Calculated properties

Au14CuIn [Amm2], neutral gold vacancy (site 4 of 7), 32-atom cell, from the pure elements | PET-MAD-S 1.6 (machine-learned potential) | formation energy 0.30 eV